HSE06 on r²SCAN geometries gives an O atom (bonded to 2 Ga and 1 Zn at 1.82 to 2.01 Å) in amorphous indium gallium zinc oxide with an atomic ratio of In:Ga:Zn = 2:1:2 (pristine, quenched model 5) (remark: such values missed their lab check; a learned potential made the glass) a quadrupole coupling C_Q of ¹⁷O of 5.73 MHz.
r2SCAN meta-GGA gives an O atom (bonded to 4 In at 2.18 to 2.23 Å) in amorphous In-Ga oxide (In:Ga = 3:1) (defect-free, quenched sample 7) (remark: such values missed their lab check; a learned potential made the glass) a quadrupole coupling C_Q of ¹⁷O of 2.60 MHz and a field-gradient asymmetry η of 0.88.
r2SCAN meta-GGA gives an O atom (bonded to 2 Ga and 2 Zn; 2.76 Å from the defect) at an O vacancy (charge 0; the missing O was bonded to 2 Ga and 1 Zn; nearest metals Ga at 1.4 Å, Ga at 1.6 Å, Zn at 2.4 Å, Ga at 3.1 Å and Ga at 3.3 Å) in amorphous oxide of Ga and Zn in the atomic ratio 2:1 (remark: such values missed their lab check; a learned potential made the glass) a quadrupole coupling C_Q of ¹⁷O of 2.42 MHz and a field-gradient asymmetry η of 0.78.
r2SCAN meta-GGA gives an O atom (bonded to 2 Ga and 2 Zn at 1.88 to 2.47 Å) in amorphous Ga-Zn oxide (Ga:Zn = 1:1) (defect-free, quenched sample 7) (remark: such values missed their lab check; a learned potential made the glass) a quadrupole coupling C_Q of ¹⁷O of 3.56 MHz and a field-gradient asymmetry η of 0.65.
LAK on r²SCAN geometries predicts that an O atom (bonded to 2 In and 1 Ga; 1.71 Å from the defect) at interstitial H (charge -1; as a hydroxyl; nearest metals Ga at 2.3 Å, Ga at 2.5 Å, In at 2.5 Å, Ga at 2.9 Å and In at 3.0 Å) in amorphous oxide of In and Ga in the atomic ratio 1:2 (remark: such values missed their lab check; a learned potential made the glass; metals trap two of the electrons, and in HSE06 such forms are almost never as stable as charge +1; includes a lasting rearrangement of the glass) has a quadrupole coupling C_Q of ¹⁷O of -3.06 MHz.
r2SCAN meta-GGA gives an O atom (bonded to 3 In and 1 Zn at 2.04 to 2.26 Å) in amorphous In-Ga-Zn oxide (In:Ga:Zn = 3:2:1) (defect-free, quenched sample 6) (remark: such values missed their lab check; a learned potential made the glass; the sign means little, as η is near 1) a quadrupole coupling C_Q of ¹⁷O of 1.93 MHz and a field-gradient asymmetry η of 0.98.
HSE06 on r²SCAN geometries predicts that an O atom (bonded to 3 In and 1 Ga at 1.89 to 2.37 Å) in amorphous In-Ga oxide (In:Ga = 1:1) (defect-free, quenched sample 8) (remark: such values missed their lab check; a learned potential made the glass) has a quadrupole coupling C_Q of ¹⁷O of -2.36 MHz.
HSE06 on r²SCAN geometries gives an O atom (bonded to 3 In and 1 Ga at 1.87 to 2.31 Å) in amorphous In-Ga oxide (In:Ga = 2:1) (defect-free, quenched sample 3) (remark: such values missed their lab check; a learned potential made the glass; the sign means little, as η is near 1) a quadrupole coupling C_Q of ¹⁷O of 2.93 MHz.
HSE06 on r²SCAN geometries gives an O atom (bonded to 3 In and 1 Ga at 1.86 to 2.32 Å) in amorphous In-Ga-Zn oxide (In:Ga:Zn = 2:3:1) (defect-free, quenched sample 8) (remark: such values missed their lab check; a learned potential made the glass) a quadrupole coupling C_Q of ¹⁷O of 2.21 MHz.
LAK on r²SCAN geometries predicts that an O atom (bonded to 2 Ga and 1 Zn; to 2 Ga and 2 Zn without the defect; 3.85 Å from the defect) at interstitial H (charge -1; as a hydroxyl; nearest metals Zn at 2.3 Å, Zn at 2.5 Å, Zn at 2.8 Å, Zn at 3.0 Å and Zn at 3.4 Å) in amorphous oxide of Ga and Zn in the atomic ratio 1:5 (remark: such values missed their lab check; a learned potential made the glass; metals trap two of the electrons, and in HSE06 such forms are almost never as stable as charge +1; includes a lasting rearrangement of the glass) has a quadrupole coupling C_Q of ¹⁷O of 4.11 MHz.
r2SCAN meta-GGA predicts that an O atom (bonded to 1 In, 1 Ga and 1 Zn; 2.66 Å from the defect) at an O vacancy (charge +2; the missing O was bonded to 2 Ga and 1 Zn; nearest metals Zn at 2.0 Å, Ga at 2.4 Å, Ga at 3.0 Å, Zn at 3.5 Å and In at 3.6 Å) in amorphous indium gallium zinc oxide with an atomic ratio of In:Ga:Zn = 1:4:1 (remark: such values missed their lab check; a learned potential made the glass) has a quadrupole coupling C_Q of ¹⁷O of 4.55 MHz and a field-gradient asymmetry η of 0.83.
r2SCAN meta-GGA predicts that an O atom (bonded to 3 Ga; 2.69 Å from the defect) at an O vacancy holding one H (charge +1; as H on metal; the missing O was bonded to 3 Ga; nearest metals Ga at 1.6 Å, Ga at 2.8 Å, Ga at 3.0 Å, Ga at 3.1 Å and Ga at 3.3 Å) in amorphous Ga2O3 (remark: such values missed their lab check; a learned potential made the glass) has a quadrupole coupling C_Q of ¹⁷O of 5.67 MHz and a field-gradient asymmetry η of 0.28.